First-principles data

| Crystal | Symmetry | Theory | Magnetic moment [μB/atom] | observed |
|---|---|---|---|---|
| CoNi3 | Cmmm | PBEsol | 0.88 | Co0.25Ni0.75 (alloy, Fm-3m): saturation moment per atom 0.89 μB |